RPBE gives O solute atom at the [001] symmetric tilt Σ5 (210) grain boundary in face-centred cubic Rh (A = 0.81 nm² per solute) (remark: the same calculation in r2SCAN missed its lab check) a lowest segregation energy, referenced to an interstitial site in bulk Rh (negative values favour segregation) of -1.38 eV.